Computed values

hybrid DFT (HSE06) gives TaNdO4 (No. 23) (remark: 4f levels left out) a calculated band gap of 6.05 eV.
DFT (r2SCAN) gives the (0001) surface of Hf2Zr5B4N4 (R3m) a surface energy of 2.14 J/m².